{"compound": "reaction Mo((CH3)3CN)2(N(CH3)2)2* → Mo((CH3)3CN)2(N(CH3)2)* + N(CH3)2* on Mo(110) precovered with 1.7 N(CH3)2 per nm²", "system": "in-plane cell area 1.75 nm²", "method": "harmonic transition-state theory on r2SCAN+rVV10//rev-vdW-DF2", "remark": "the same calculation in rev-vdW-DF2 missed its lab check on clean surfaces' barriers; may be too fast, as any rise to the separated fragments isn't counted", "log10 of the forward rate constant in s⁻¹ (200 °C)": 11.5, "log10 of the forward rate constant in s⁻¹ (300 °C)": 11.8, "log10 of the forward rate constant in s⁻¹ (400 °C)": 12.0, "log10 of the reaction probability per collision from the gas (300 °C, if the layer doesn't block it)": 0.0}
{"compound": "IGZO (InGaZnO4)", "space_group": "P2/m, #10", "system": "gallium–oxygen divacancy, Ga and Zn ordered in rows, charge -1, on the O site with 2 Ga at 1.88 to 2.15 Å and 2 Zn at 1.97 Å, atom: Zn with 5 O at 1.95 to 2.11 Å, 3.0 Å from the defect", "method": "HSE06 ΔSCF on r2SCAN geometries", "remark": "such values missed their lab check, which had only other elements", "core-level Zn 2p binding-energy shift (relative to the perfect crystal) [eV]": -0.95}